{"formula": "Si(100)-(2×1):H (one H on each dimer atom) after adsorbing 1.7 HCl per nm²", "case": "removal of one surface atom as SiH2(g), simulation cell with a 1.18 nm² cross-section parallel to the surface", "xc": "HSE06//r2SCAN+rVV10", "remark": "not checked against measurements; a rebuilt layer, which a real surface needn't reach; an upper bound", "removal energy at the easiest site found, with any ligands taken from the surface [eV]": 4.57}